Q: What does PBEsol give for the (100) Ga$_2$I$_3$ surface (space group #14) (12.8 Å thick)?
A: The electron affinity is 3.54 eV.

Q: What does WC give for a neutral Na vacancy in Na2LiRhH6 (space group Fm-3m) (40-atom cell)?
A: The calculated largest spacing between adjacent energy levels near the Fermi level is 2.385 eV and the calculated electronic gap between occupied and empty levels is 0.000 eV.